With rev-vdW-DF2, we obtain for Ru(acac)2(CO)2* → Ru(acac)(CO)2* + acac* on Ru(0001)/C2H5 (4.4 C2H5 per nm²) (1.59 nm² cell, acac: acetylacetonate) (remark: this method missed its lab check on clean surfaces' barriers; the layer rearranges into a higher form than its reference, and a lower one may exist; the search may have missed a lower arrangement of the layer; a lower path may have been missed) an activation energy from the adsorbed reactant of 1.50 eV.